Calculated properties

r2SCAN+rVV10 gives Nb_W defect in a free-standing 2H-WS2 monolayer (remark: not checked against measurements) a formation energy for q = 0, chemical potentials from bcc Nb and bcc W of -0.63 eV.
rev-vdW-DF2 gives free-standing 2H-WSe2 monolayer containing Co_W beside V_Se (remark: a lower bound, as the guest's own compounds aren't counted; not checked against measurements) a defect formation energy in the neutral charge state, W-rich limit, hcp Co reference of 3.46 eV and a defect formation energy in the neutral charge state, Se-rich limit, hcp Co reference of 2.72 eV.
r2SCAN+rVV10 predicts that substitutional NH on the S site in freestanding single-layer 1T-SnS2 (remark: a lower bound, as the guest's own compounds aren't counted; not checked against measurements) has an E_f (q = 0), Sn-rich, μ_N from N2 gas and μ_H from H2 gas of -0.44 eV and an E_f (q = 0), S-rich, μ_N from N2 gas and μ_H from H2 gas of 0.25 eV.
HSE06 hybrid DFT predicts that N on Se's site beside a vacancy of Se in the same plane in free-standing monolayer 2H-MoSe2 (remark: a lower bound, as the guest's own compounds aren't counted; not checked against measurements) has a formation energy in charge state 0, Mo-rich conditions, with N in equilibrium with N2 gas of 2.34 eV and a formation energy in charge state 0, Se-rich conditions, with N in equilibrium with N2 gas of 4.65 eV.
rev-vdW-DF2 gives the Al adatom on free-standing penta-PdSe2 monolayer (remark: depends on the cell's size; not checked against measurements) a formation energy of the neutral defect relative to bulk fcc Al of -0.06 eV.
r2SCAN+rVV10 predicts that substitutional Pt on the N site (Pt_N) in freestanding monolayer h-BN (remark: depends on the cell's size; not checked against measurements) has a formation energy when neutral (from fcc Pt and N2 gas) of 6.63 eV.
rev-vdW-DF2 predicts that isolated Bi adatom on an unsupported 1T-PtSe2 monolayer (remark: depends on the cell's size; not checked against measurements) has a formation energy in the neutral charge state (μ_Bi from bulk Bi) of 1.43 eV.
r2SCAN+rVV10 gives Nb_Mo defect in a free-standing 2H-MoS2 monolayer (remark: not checked against measurements) a formation energy for q = 0, chemical potentials from bcc Nb and bcc Mo of -0.38 eV.
r2SCAN+rVV10 predicts that Hf_Mo defect in a free-standing 2H-MoTe2 monolayer (remark: not checked against measurements) has a neutral defect formation energy referenced to hcp Hf and bcc Mo of -0.77 eV.
HSE06 hybrid DFT predicts that yttrium ad-atom on a free-standing InSe sheet one layer thick (remark: the same atoms are lower as another defect; not checked against measurements) has a q = 0 formation energy w.r.t. hcp Y of 0.77 eV.
HSE06 hybrid DFT gives antimony ad-atom on a free-standing GaS sheet one layer thick (remark: not checked against measurements) a formation energy in the neutral charge state (μ_Sb from bulk Sb) of 2.48 eV.
rev-vdW-DF2 gives Rh_Pt point defect in suspended monolayer 1T-PtS2 (remark: not checked against measurements) a formation energy when neutral (from fcc Rh and fcc Pt) of 0.63 eV.